Relaxed structures from a DFT study of Ru on Si's site at the perfect screw dislocation in Si (Fd-3m)

They can include metastable forms and reference structures, such as a clean host or a free molecule. Learned potentials proposed many of the starting structures, and made any amorphous part.

The defect in the dipole's cell (RuSi575), relaxed in r2SCAN with forces of up to 0.11 eV/Å left:
576
Lattice="20.3435 -18.8596 1.9249 19.8426 18.8596 -1.9245 0 0 15.3992" pbc="T T T"
Si 28.892 9.809 -0.954
Si 13.279 8.982 -0.707
Si 26.658 9.067 -0.735
Si 13.277 6.622 -0.633
Si 15.501 9.778 -0.558
Si 24.411 13.009 -0.574
Si 17.764 5.878 -0.462
Si 24.442 5.919 -0.531
Si 19.983 6.683 -0.45
Si 19.972 9.04 -0.494
Si 22.195 9.844 -0.535
Si 15.498 12.137 -0.53
Si 22.187 12.203 -0.484
Si 17.718 12.936 -0.448
Si 17.794 3.523 -0.32
Si 17.699 15.291 -0.318
Si 19.91 16.104 -0.291
Si 13.574 -0.452 0.05
Si 15.739 0.365 -0.028
Si 39.054 0.384 0.009
Si 19.846 18.456 -0.044
Si 5.594 0.44 0.082
Si 24.649 -3.508 0.391
Si 13.505 -2.812 0.361
Si 28.79 0.534 0.371
Si 5.486 2.785 0.359
Si 34.532 3.481 0.395
Si 26.869 -2.699 0.527
Si 32.322 2.66 0.527
Si 11.32 -3.703 0.645
Si 7.717 3.51 0.608
Si 11.307 -6.023 0.72
Si 7.71 5.885 0.702
Si 29.145 -6.662 0.829
Si 30.015 6.669 0.852
Si 30.022 9.028 0.926
Si 9.055 -6.69 1.045
Si 9.925 6.654 1.046
Si 9.925 9.019 0.963
Si 31.353 -5.867 1.151
Si 31.347 -3.478 1.22
Si 27.75 3.686 1.247
Si 27.763 6.005 1.171
Si 12.156 9.776 1.175
Si 25.546 9.848 1.237
Si 12.206 2.68 1.348
Si 14.408 5.851 1.34
Si 25.545 12.213 1.3
Si 6.762 -2.666 1.381
Si 16.632 6.648 1.437
Si 23.326 6.704 1.405
Si 16.623 9.005 1.384
Si 23.319 9.062 1.373
Si 18.845 9.807 1.43
Si 14.376 12.918 1.384
Si 4.542 -3.487 1.502
Si 33.584 -2.79 1.518
Si 25.57 2.79 1.536
Si 14.426 3.491 1.491
Si 21.106 5.902 1.482
Si 18.834 12.163 1.473
Si 21.054 12.967 1.465
Si 10.288 -0.55 1.605
Si 18.919 2.735 1.639
Si 21.131 3.545 1.616
Si 21.025 15.322 1.606
Si 33.508 -0.447 1.843
Si 23.34 -0.383 1.927
Si 2.193 0.415 1.909
Si 12.408 0.355 1.885
Si 18.995 0.385 1.906
Si 25.504 0.432 1.855
Si 35.72 0.364 1.923
Si 16.787 -0.43 1.956
Si 6.673 -0.34 2.03
Si 19.154 -16.123 2.181
Si 21.366 -15.308 2.203
Si 21.281 -3.541 2.208
Si 16.834 -2.784 2.186
Si 21.346 -12.953 2.333
Si 19.089 -6.7 2.339
Si 21.308 -5.895 2.348
Si 14.621 -3.589 2.291
Si 23.492 -2.726 2.251
Si 35.662 2.708 2.27
Si 4.359 3.573 2.285
Si 16.885 -12.217 2.375
Si 23.565 -12.149 2.408
Si 16.877 -9.86 2.426
Si 23.565 -9.792 2.439
Si 19.098 -9.056 2.382
Si 14.632 -5.945 2.422
Si 14.663 -13.019 2.47
Si 25.79 -6.628 2.509
Si 10.155 -2.775 2.513
Si 12.414 -9.093 2.625
Si 25.785 -8.984 2.575
Si 12.418 -6.744 2.632
Si 28.042 -3.491 2.566
Si 31.162 3.49 2.562
Si 28.026 -5.859 2.694
Si 8.813 2.867 2.655
Si 31.155 5.853 2.704
Si 8.709 0.561 2.932
Si 28.789 0.587 2.86
Si 28.894 9.829 2.904
Si 7.935 -5.869 3.037
Si 11.059 5.851 3.039
Si 32.501 -6.727 3.081
Si 28.911 2.893 3.091
Si 26.662 9.079 3.144
Si 7.947 -3.499 3.156
Si 30.253 -2.758 3.184
Si 11.062 3.483 3.182
Si 13.281 6.641 3.223
Si 26.658 6.723 3.154
Si 13.273 9.007 3.152
Si 24.439 5.931 3.331
Si 15.501 9.785 3.293
Si 22.193 9.835 3.313
Si 15.492 12.142 3.324
Si 24.408 12.996 3.265
Si 34.709 -3.585 3.439
Si 17.758 5.87 3.386
Si 19.979 6.676 3.397
Si 19.97 9.033 3.353
Si 22.186 12.193 3.363
Si 17.712 12.943 3.405
Si 36.923 -2.783 3.548
Si 3.392 -2.72 3.485
Si 15.567 2.701 3.475
Si 17.785 3.513 3.527
Si 24.457 3.576 3.459
Si 17.688 15.299 3.541
Si 22.247 2.766 3.565
Si 19.9 16.108 3.565
Si 26.763 -0.337 3.737
Si 3.234 -0.379 3.826
Si 36.884 -0.431 3.797
Si 15.615 0.358 3.834
Si 22.295 0.416 3.839
Si 39.086 0.384 3.842
Si 19.821 18.456 3.844
Si 13.387 -0.457 3.933
Si 20.105 -0.402 3.864
Si 5.402 0.434 3.903
Si 32.511 0.362 3.87
Si 22.492 -16.095 4.102
Si 18.035 -15.343 4.142
Si 17.953 -3.568 4.127
Si 20.164 -2.755 4.103
Si 30.391 -0.545 4.121
Si 24.638 -3.489 4.236
Si 13.493 -2.803 4.21
Si 5.47 2.793 4.212
Si 18.009 -12.986 4.28
Si 24.686 -12.933 4.335
Si 20.229 -12.18 4.269
Si 20.222 -9.822 4.309
Si 22.444 -9.018 4.35
Si 15.757 -6.725 4.334
Si 22.438 -6.659 4.297
Si 17.974 -5.923 4.258
Si 34.525 3.489 4.256
Si 13.542 -12.239 4.439
Si 15.759 -9.082 4.367
Si 24.66 -5.851 4.391
Si 26.858 -2.668 4.352
Si 32.305 2.686 4.396
Si 26.909 -12.151 4.505
Si 13.541 -9.886 4.505
Si 26.909 -9.796 4.515
Si 11.261 -3.526 4.46
Si 7.656 3.683 4.495
Si 11.268 -5.902 4.557
Si 7.668 6.002 4.567
Si 29.145 -6.685 4.681
Si 30.022 6.656 4.693
Si 29.138 -9.043 4.758
Si 9.927 9.025 4.813
Si 30.022 9.018 4.769
Si 9.051 -6.667 4.905
Si 9.921 6.666 4.891
Si 31.396 -6.016 4.998
Si 27.801 5.906 5.033
Si 31.411 -3.696 5.054
Si 27.804 3.539 5.119
Si 12.155 9.78 5.057
Si 25.531 9.872 5.09
Si 6.773 -2.699 5.201
Si 12.216 2.65 5.228
Si 14.407 5.839 5.189
Si 16.624 9.003 5.233
Si 23.313 9.064 5.226
Si 25.531 12.226 5.156
Si 14.375 12.917 5.246
Si 4.55 -3.505 5.339
Si 14.434 3.474 5.345
Si 21.099 5.905 5.334
Si 16.632 6.643 5.287
Si 23.317 6.707 5.261
Si 18.848 9.806 5.278
Si 18.84 12.164 5.319
Si 21.062 12.971 5.311
Si 33.594 -2.81 5.37
Si 25.583 2.787 5.386
Si 8.69 0.531 5.454
Si 18.913 2.737 5.488
Si 21.125 3.55 5.468
Si 21.037 15.328 5.451
Si 33.661 -0.453 5.708
Si 6.571 -0.374 5.735
Si 18.985 0.386 5.743
Si 25.687 0.442 5.681
Si 16.791 -0.431 5.765
Si 23.465 -0.374 5.771
Si 2.188 0.412 5.814
Si 35.826 0.359 5.777
Si 12.304 0.324 5.879
Si 19.165 -16.125 6.03
Si 16.829 -2.782 6.029
Si 21.376 -15.316 6.051
Si 14.618 -3.592 6.137
Si 21.29 -3.531 6.061
Si 23.505 -2.718 6.109
Si 35.674 2.699 6.114
Si 4.354 3.57 6.143
Si 21.353 -12.96 6.183
Si 16.885 -12.211 6.229
Si 19.1 -9.051 6.235
Si 19.093 -6.694 6.192
Si 21.313 -5.887 6.2
Si 14.664 -13.013 6.329
Si 23.571 -12.157 6.258
Si 16.879 -9.854 6.278
Si 23.564 -9.801 6.288
Si 14.634 -5.947 6.263
Si 12.41 -9.088 6.449
Si 25.79 -9.019 6.418
Si 12.41 -6.73 6.435
Si 25.784 -6.657 6.352
Si 28.005 -3.507 6.386
Si 8.822 2.755 6.362
Si 31.135 3.485 6.435
Si 28.007 -5.873 6.535
Si 10.165 -2.884 6.507
Si 30.371 -0.587 6.611
Si 31.142 5.853 6.559
Si 28.892 9.812 6.749
Si 10.269 -0.578 6.782
Si 7.918 -5.864 6.897
Si 30.253 -2.893 6.894
Si 11.042 5.849 6.882
Si 32.497 -6.725 6.988
Si 7.917 -3.498 7.036
Si 28.919 2.784 7.045
Si 11.03 3.48 7.004
Si 26.654 6.728 6.964
Si 13.28 8.975 7.003
Si 26.657 9.076 6.971
Si 13.278 6.618 7.07
Si 15.502 9.777 7.143
Si 24.411 13.008 7.127
Si 17.764 5.878 7.239
Si 24.442 5.922 7.175
Si 19.972 9.04 7.206
Si 22.195 9.844 7.166
Si 15.499 12.135 7.175
Si 22.187 12.203 7.216
Si 34.699 -3.588 7.301
Si 3.413 -2.721 7.326
Si 15.583 2.71 7.334
Si 24.46 3.565 7.311
Si 19.983 6.683 7.251
Si 17.719 12.936 7.252
Si 36.909 -2.782 7.412
Si 22.248 2.764 7.409
Si 17.795 3.524 7.382
Si 17.697 15.291 7.385
Si 19.909 16.104 7.408
Si 32.383 0.298 7.582
Si 3.369 -0.378 7.684
Si 20.108 -0.4 7.701
Si 26.681 -0.378 7.721
Si 36.837 -0.436 7.709
Si 15.739 0.367 7.675
Si 22.324 0.414 7.665
Si 39.036 0.38 7.723
Si 19.843 18.456 7.661
Si 13.574 -0.451 7.751
Si 5.595 0.439 7.783
Si 28.8 0.557 7.885
Si 22.484 -16.094 7.966
Si 18.039 -15.341 7.989
Si 17.949 -3.562 7.975
Si 20.162 -2.752 7.953
Si 18.013 -12.987 8.128
Si 20.23 -12.182 8.115
Si 22.436 -6.666 8.147
Si 17.969 -5.919 8.108
Si 24.641 -3.509 8.085
Si 13.506 -2.811 8.062
Si 5.485 2.784 8.06
Si 34.519 3.46 8.096
Si 24.686 -12.934 8.196
Si 20.222 -9.826 8.157
Si 15.754 -9.081 8.218
Si 22.442 -9.023 8.198
Si 15.749 -6.723 8.186
Si 24.658 -5.867 8.237
Si 26.862 -2.711 8.224
Si 32.302 2.631 8.217
Si 13.529 -12.229 8.292
Si 11.321 -3.702 8.346
Si 7.717 3.51 8.309
Si 26.902 -12.133 8.403
Si 13.527 -9.865 8.353
Si 26.905 -9.783 8.393
Si 11.308 -6.022 8.422
Si 7.71 5.885 8.402
Si 29.137 -6.678 8.527
Si 29.141 -9.04 8.609
Si 30.02 6.661 8.552
Si 30.025 9.023 8.627
Si 9.056 -6.688 8.747
Si 9.925 6.656 8.746
Si 9.924 9.021 8.664
Si 31.35 -5.906 8.864
Si 31.338 -3.534 8.936
Si 27.761 3.678 8.935
Si 27.77 6.001 8.873
Si 12.156 9.775 8.883
Si 25.546 9.849 8.943
Si 12.205 2.681 9.049
Si 14.408 5.851 9.043
Si 25.544 12.214 9.003
Si 6.762 -2.666 9.081
Si 16.632 6.649 9.138
Si 23.326 6.705 9.109
Si 16.624 9.006 9.085
Si 23.318 9.063 9.074
Si 18.845 9.808 9.13
Si 14.375 12.922 9.085
Si 4.543 -3.488 9.202
Si 33.564 -2.798 9.22
Si 25.585 2.785 9.241
Si 14.426 3.491 9.192
Si 21.106 5.902 9.183
Si 18.836 12.164 9.172
Si 21.055 12.968 9.164
Si 10.287 -0.549 9.305
Si 18.921 2.736 9.341
Si 21.133 3.545 9.32
Si 21.026 15.322 9.305
Si 33.376 -0.467 9.589
Si 23.408 -0.376 9.649
Si 35.628 0.339 9.639
Si 2.192 0.415 9.609
Si 12.406 0.356 9.584
Si 18.997 0.385 9.611
Si 25.6 0.43 9.605
Si 16.789 -0.429 9.658
Si 6.676 -0.34 9.73
Si 19.147 -16.128 9.889
Si 21.36 -15.312 9.906
Si 21.288 -3.537 9.909
Si 16.835 -2.784 9.888
Si 21.341 -12.957 10.036
Si 19.091 -6.701 10.039
Si 21.31 -5.893 10.049
Si 14.623 -3.589 9.992
Si 23.503 -2.725 9.956
Si 35.633 2.684 9.979
Si 4.36 3.574 9.986
Si 16.879 -12.225 10.076
Si 23.56 -12.155 10.109
Si 16.875 -9.866 10.126
Si 23.559 -9.799 10.14
Si 19.096 -9.059 10.083
Si 14.633 -5.946 10.123
Si 14.656 -13.034 10.168
Si 25.779 -6.642 10.208
Si 28.039 -3.524 10.24
Si 10.155 -2.774 10.214
Si 12.415 -9.095 10.327
Si 25.778 -8.994 10.275
Si 12.418 -6.745 10.333
Si 31.165 3.456 10.27
Si 28.01 -5.883 10.388
Si 28.98 0.528 10.385
Si 8.814 2.869 10.355
Si 31.152 5.831 10.406
Si 8.711 0.562 10.632
Si 28.894 9.823 10.605
Si 7.935 -5.869 10.738
Si 11.058 5.854 10.739
Si 32.5 -6.729 10.795
Si 30.216 -2.678 10.812
Si 28.917 2.85 10.769
Si 26.664 9.068 10.845
Si 7.947 -3.499 10.857
Si 11.062 3.486 10.882
Si 13.281 6.643 10.926
Si 26.666 6.709 10.858
Si 13.273 9.008 10.857
Si 24.443 5.927 11.03
Si 15.502 9.787 10.993
Si 22.192 9.837 11.013
Si 15.493 12.144 11.022
Si 24.408 12.998 10.966
Si 34.704 -3.581 11.138
Si 17.758 5.871 11.086
Si 19.978 6.677 11.097
Si 19.97 9.034 11.053
Si 22.186 12.195 11.063
Si 17.713 12.943 11.104
Si 36.918 -2.783 11.247
Si 3.393 -2.719 11.184
Si 15.566 2.701 11.174
Si 17.783 3.514 11.226
Si 24.466 3.571 11.159
Si 17.689 15.3 11.237
Si 22.255 2.763 11.266
Si 19.902 16.108 11.263
Si 3.239 -0.378 11.523
Si 26.925 -0.366 11.491
Si 36.856 -0.43 11.491
Si 15.61 0.358 11.532
Si 22.313 0.413 11.54
Si 39.067 0.381 11.538
Si 19.826 18.458 11.531
Si 13.384 -0.458 11.632
Si 20.118 -0.404 11.561
Si 32.178 0.182 11.633
Si 5.405 0.436 11.601
Si 22.492 -16.095 11.803
Si 18.011 -15.358 11.846
Si 17.956 -3.57 11.827
Si 20.169 -2.757 11.805
Si 24.646 -3.497 11.936
Si 13.492 -2.804 11.91
Si 5.472 2.795 11.911
Si 17.997 -13 11.982
Si 24.687 -12.932 12.035
Si 20.218 -12.188 11.97
Si 20.216 -9.83 12.01
Si 15.755 -6.731 12.035
Si 22.436 -6.665 11.999
Si 17.973 -5.927 11.958
Si 26.876 -2.704 12.045
Ru 30.065 -0.645 11.978
Si 34.466 3.431 11.96
Si 13.536 -12.256 12.14
Si 15.755 -9.091 12.068
Si 22.439 -9.024 12.05
Si 24.658 -5.858 12.091
Si 32.235 2.584 12.119
Si 26.911 -12.147 12.205
Si 13.537 -9.898 12.206
Si 26.912 -9.791 12.216
Si 11.26 -3.528 12.16
Si 7.658 3.686 12.194
Si 11.267 -5.904 12.257
Si 7.671 6.006 12.267
Si 29.145 -6.67 12.378
Si 30.022 6.638 12.395
Si 29.141 -9.031 12.458
Si 9.929 9.035 12.513
Si 30.02 9.005 12.468
Si 9.051 -6.671 12.605
Si 9.922 6.674 12.59
Si 31.384 -5.945 12.681
Si 31.404 -3.594 12.696
Si 27.808 5.863 12.729
Si 12.152 9.806 12.75
Si 27.821 3.48 12.829
Si 25.532 9.87 12.788
Si 6.772 -2.697 12.9
Si 12.215 2.65 12.926
Si 14.408 5.838 12.888
Si 16.625 9.004 12.932
Si 23.313 9.064 12.924
Si 25.53 12.224 12.855
Si 14.376 12.925 12.941
Si 4.55 -3.504 13.039
Si 14.434 3.473 13.045
Si 21.099 5.905 13.031
Si 16.631 6.644 12.987
Si 23.318 6.706 12.958
Si 18.848 9.807 12.978
Si 18.84 12.165 13.017
Si 21.061 12.971 13.011
Si 33.6 -2.785 13.068
Si 25.588 2.769 13.083
Si 21.037 15.329 13.149
Si 8.691 0.532 13.154
Si 18.912 2.736 13.184
Si 21.124 3.55 13.164
Si 6.572 -0.373 13.434
Si 33.618 -0.424 13.38
Si 18.979 0.384 13.431
Si 25.726 0.424 13.367
Si 16.786 -0.434 13.459
Si 23.489 -0.379 13.465
Si 2.191 0.414 13.507
Si 35.797 0.36 13.468
Si 12.303 0.324 13.578
Si 19.16 -16.128 13.728
Si 21.372 -15.317 13.749
Si 16.828 -2.785 13.727
Si 14.617 -3.595 13.835
Si 21.295 -3.534 13.762
Si 23.513 -2.724 13.808
Si 35.668 2.7 13.809
Si 4.356 3.573 13.841
Si 21.351 -12.961 13.881
Si 16.863 -12.236 13.93
Si 19.091 -9.061 13.934
Si 19.089 -6.701 13.892
Si 21.31 -5.892 13.9
Si 14.638 -13.054 14.03
Si 23.571 -12.156 13.957
Si 16.868 -9.872 13.979
Si 23.566 -9.8 13.988
Si 14.631 -5.951 13.962
Si 12.407 -9.096 14.148
Si 25.792 -9.014 14.118
Si 12.409 -6.736 14.134
Si 25.788 -6.652 14.053
Si 28.011 -3.496 14.086
Si 8.822 2.756 14.061
Si 31.119 3.468 14.143
Si 28.013 -5.862 14.239
Si 10.164 -2.884 14.206
Si 31.133 5.838 14.268
Si 30.388 -0.468 14.438
Si 30.246 -2.804 14.544
Si 10.268 -0.577 14.482
Si 7.918 -5.865 14.596
Si 11.042 5.851 14.58
Si 32.49 -6.689 14.667
Si 7.916 -3.498 14.735
Si 11.03 3.481 14.703
Si 26.657 6.715 14.653
Si 28.918 2.743 14.787
Si 34.704 -3.581 14.988
Si 3.413 -2.72 15.025
Si 15.583 2.708 15.032
Si 24.458 3.563 14.999
Si 36.915 -2.78 15.108
Si 22.244 2.761 15.104
Si 32.429 0.335 15.319
Si 22.302 0.408 15.336
Si 3.368 -0.377 15.38
Si 20.091 -0.404 15.386
Si 26.679 -0.373 15.428
Si 36.862 -0.43 15.377
Si 20.158 -2.756 15.649
Si 22.487 -16.092 15.662
Si 18.034 -15.342 15.684
Si 17.946 -3.565 15.673
Si 18.01 -12.989 15.825
Si 20.228 -12.182 15.813
Si 22.437 -6.666 15.847
Si 17.965 -5.923 15.806
Si 24.69 -12.93 15.894
Si 20.222 -9.827 15.856
Si 15.75 -9.086 15.917
Si 22.442 -9.022 15.897
Si 15.746 -6.727 15.884
Si 24.66 -5.865 15.937
Si 13.52 -12.24 15.992
Si 26.905 -12.127 16.103
Si 13.523 -9.873 16.052
Si 26.91 -9.776 16.092
Si 29.145 -9.028 16.311
